Computed values

* HfO2 (Pca21), Y_Hf–La_Hf center, charge -1, spin 1/2, about C1 symmetry, nucleus: O with 1 O at 2.12 Å, 3 Hf at 2.18 to 2.23 Å and 1 Y at 2.40 Å, 2.12 Å from the atom with the most spin: DFT-HSE06 (remark: this charge is never the stable one; the electron may be partly the host's own) principal ¹⁷O hyperfine value (smallest in size) -6.82 MHz, principal ¹⁷O hyperfine value (middle in size) -7.11 MHz, principal ¹⁷O hyperfine value (largest in size) -184 MHz, core-polarization part of the isotropic ¹⁷O hyperfine coupling 50.3 MHz